| Crystal | Functional | Remark | Adsorption energy (negative if bound) [eV] | Formation energy (against Mo(s), HCl(g), H2O(g) and H2(g)) [eV] |
|---|---|---|---|---|
| MoO2Cl2 adsorbed on Si-terminated Mo3Si(110) | optB88-vdW//rev-vdW-DF2 | the same calculation in rev-vdW-DF2 missed its lab check | -2.95 | -3.80 |